compound & space group & system & theory & remark & result \\
\hline
GaB3N2Sb2 & Pm, #6 & - & sX-LDA & - & calculated E_gap 0.00 eV \\
CaTl2Se2O8 & R-3m, #166 & - & DFT-HSE06 & doubtful: two programs disagree under PBEsol & me* 1.12 m0 \\
manganese tetraboride (MnB4) & Pnnm, #58 & +1.5% uniaxial deformation along [100] & r2SCAN+rVV10 & - & calculated E_gap 0.00 eV \\
ReSTe & F-43m & +2% biaxial strain in the (111) plane & DFT-HSE06 & - & calculated E_gap 0.26 eV \\